DFT results

transition-state theory on r2SCAN+rVV10 predicts that tricarbonyl(2,3-dimethylbutadiene)ruthenium adsorbed on a full inhibitor layer of bis(dimethylamino)dimethylsilane (bound by SiMe2(NMe2)2 + H* → SiC4H12N* + C2H7N; 2.1 per nm²) on amorphous SiO2 with 4.1 OH per nm² (1.45 nm² cell) (remark: not checked against measurements; one patch of a glass that a learned potential made; the slab has a lower form; with estimated vibrations) has a Arrhenius activation energy of molecular desorption (250 °C) of 0.62 eV, a log10 of the prefactor of molecular desorption in s⁻¹ (250 °C) of 18.4, a log10 of the rate constant of molecular desorption in s⁻¹ (150 °C) of 11.0 and a log10 of the rate constant of molecular desorption in s⁻¹ (250 °C) of 12.4.